{"compound": "ordered Si₀.₅Sn₀.₅", "space_group": "#8", "system": "6 GPa", "method": "r²SCAN+SOC", "density of electronic states g(E) within roughly 0.2 eV on either side of the Fermi level [states/eV per atom]": 0.044}
{"compound": "AuCu₄Sn₃", "space_group": "#25", "method": "r²SCAN", "atomic volume [A^3/atom]": 18}
{"compound": "Mg₃Hf₄Zr₂", "space_group": "#2", "method": "r²SCAN", "lattice parameter along the a axis [Å]": 5.553, "b lattice parameter [Å]": 5.558, "lattice parameter c [Å]": 7.912, "D_calc [g/cm3]": 7.821, "average nearest-neighbor distance [Å]": 3.086, "d_min(Mg–first shell) [Å]": 3.195}
{"compound": "CaAgPtGe₂", "space_group": "#119", "method": "PBEsol", "C33 [GPa]": 149.8, "C44 [GPa]": 34.56, "direction-averaged Drude plasma frequency [eV]": 5.318, "unscreened plasma energy in the basal plane [eV]": 4.948, "bare c-axis plasma frequency ω_p,c [eV]": 5.990, "direction-averaged ρλ [10⁻¹⁶ Ω m²]": 12.74}
{"compound": "PdNi₂AgSn₂", "space_group": "#65", "method": "optB88-vdW", "remark": "without LO-TO splitting", "highest-frequency Γ mode without LO–TO splitting [cm-1]": 233}
{"compound": "ordered GeS₀.₅Se₀.₅Te", "space_group": "#156", "system": "at the lattice parameters of Hf₂SSeTe₂", "method": "HSEsol", "density of electronic states g(E) within roughly 0.2 eV on either side of the Fermi level [states/eV per atom]": 0.485}
{"compound": "ScYN₂", "space_group": "#164", "method": "PBEsol", "formation energy [eV/atom]": -1.9}
{"compound": "KIBr₂", "space_group": "#166", "method": "HSEsol", "atomic volume [A^3/atom]": 35}
{"compound": "LaAlTe2", "space_group": "Pm", "system": "-3.6% uniaxial strain along [001]", "method": "LDA", "E_strained − E_unstrained [meV per atom]": 12.56, "axial stress under uniaxial loading (tensile positive) [GPa]": -4.118}
{"compound": "CsRbCd2P2", "space_group": "P4mm", "method": "evGW0@PBEsol", "calculated bandgap [eV]": 1.1}
{"compound": "PbTa₂O₆", "space_group": "#123", "method": "MACE-MPA-0 (machine-learned potential)", "bulk elastic modulus [GPa]": 194}
{"compound": "Mn5Os", "space_group": "Cmmm", "method": "r²SCAN", "remark": "doubtful: it relaxed to a cell whose proportions differ from the given one's by over 8%", "density of electronic states g(E) within roughly 0.2 eV on either side of the Fermi level [states/eV per atom]": 0.745, "electron spin polarization in an energy window around E_F [%]": -2.51, "G_H [GPa]": 79.63, "VRH-averaged elastic modulus E [GPa]": 194.9, "largest local spin magnetic moment μ_spin [Bohr magnetons]": 3.602, "Poisson's ratio from the Hill-averaged bulk and shear moduli": 0.224}
{"compound": "In₃ScO₆", "space_group": "#148", "method": "PBEsol", "calculated bandgap [eV]": 1.9}
{"compound": "YCu3P", "space_group": "I4mm", "method": "r²SCAN", "atomic volume [A^3/atom]": 15}
{"compound": "K₃H₂F", "space_group": "#139", "method": "SevenNet-0 (machine-learned potential)", "bulk elastic modulus [GPa]": 24}
{"compound": "Ac₂YTl₃Te₆", "space_group": "#12", "method": "PET-MAD-S 1.6 (machine-learned potential)", "transverse elastic wave velocity in the polycrystal [km/s]": 1.554, "elastic-constant Debye temperature T_D [K]": 151.8}
{"compound": "Ca₂MgAl₃", "space_group": "#166", "method": "r²SCAN+D3(BJ)-ATM", "formation energy [eV/atom]": -0.3}
{"compound": "ordered Sn₀.₂₅Ge₀.₇₅", "space_group": "#44", "method": "vdW-DF3-opt1", "atomic volume [A^3/atom]": 25}
{"compound": "BaRu₂P₂", "space_group": "#139", "method": "r²SCAN", "atomic volume [A^3/atom]": 20}
{"compound": "CdZrO₃", "space_group": "#62", "method": "r²SCAN+D3(BJ)-ATM", "lowest optical phonon frequency at Γ (imaginary shown as negative) [cm-1]": -25.47, "orientationally averaged electronic relative permittivity ε_r,∞": 4.877, "orientationally averaged refractive index in the long-wavelength limit": 2.208}
{"compound": "cubic ReO3", "space_group": "Pm-3m", "system": "at 3 GPa", "method": "HSEsol", "calculated bandgap [eV]": 0.0, "experiment": "ReO3 (Pm-3m) at ambient pressure: band gap = 0 eV (metallic, no gap)"}
{"compound": "Zr₄TiVN₆", "space_group": "#156", "method": "SevenNet-0 (machine-learned potential)", "G_H [GPa]": 81.43, "VRH-averaged elastic modulus E [GPa]": 220.8, "C11 [GPa]": 356.1, "C12 [GPa]": 204.0, "C13 [GPa]": 208.5, "C33 [GPa]": 339.5}
{"compound": "Rb₃Cu₂I₅", "space_group": "#71", "method": "PBEsol", "formation energy [eV/atom]": -1.1}
{"compound": "Al₂PTaO₈", "space_group": "#65", "method": "HSE06+BSE", "ground-state direct-exciton binding energy [eV]": 0.722}
{"compound": "MgLiCuSnS₄", "space_group": "#82", "method": "PBEsol", "remark": "doubtful", "static dielectric constant": 9}
{"compound": "CaLiScIn", "space_group": "F-43m", "system": "on the lattice of CaMgScIn", "method": "MS2", "density of electronic states g(E) within roughly 0.2 eV on either side of the Fermi level [states/eV per atom]": 0.678, "mean Fermi speed [10⁵ m/s]": 3.344}
{"compound": "NaLa2AgTe4", "space_group": "P2/m", "method": "PBEsol", "remark": "doubtful", "direction-averaged hole mass m_h (harmonic mean) [m_e]": 0.512}
{"compound": "WTaAl₂", "space_group": "#65", "method": "r²SCAN", "formation energy [eV/atom]": -0.1}
{"compound": "Hf₂NSe", "space_group": "#160", "method": "HSE06", "formation energy [eV/atom]": -1.4}
{"compound": "ordered Rb₀.₅K₀.₅Sr₀.₂₅Ca₀.₇₅Sb", "space_group": "#42", "method": "r²SCAN", "D_calc [g/cm3]": 3.151, "average nearest-neighbor distance [Å]": 3.319, "lattice parameter along the a axis [Å]": 10.88, "b lattice parameter [Å]": 10.89, "lattice parameter c [Å]": 16.79, "average distance between Ca and its 4 nearest neighbours [Å]": 3.179}
{"compound": "CaSn₂", "space_group": "#164", "system": "uniaxial strain ∥ [11-20]: +4.5%, transverse dimensions constant", "method": "HISS", "calculated bandgap [eV]": 0.0}
{"compound": "HfGa₂", "space_group": "#63", "method": "r²SCAN", "density of electronic states g(E) within roughly 0.2 eV on either side of the Fermi level [states/eV per atom]": 0.470}